Q: What does HSE06+D3 give for C14H14Cl2ZnN2O (P-1, no. 2) (remark: doubtful)?
A: The me* is 5.24 m_0.